First-principles data

At the r²SCAN level, a Pt(111)/amorphous SiO2/Pt(111) MIM structure (interface 1) (remark: one small model of the interface; the same calculation in HSE06 failed its lab check) shows a SBH for electrons at the metal/oxide contact of 3.50 eV.

According to r²SCAN, a stack of monoclinic ZrO2(010) between TiN(001) electrodes with 5.5 more O per nm² (interface 1) (remark: one small model of the interface; the same calculation in HSE06 failed its lab check) has a SBH for electrons at the metal/oxide contact of 1.39 eV.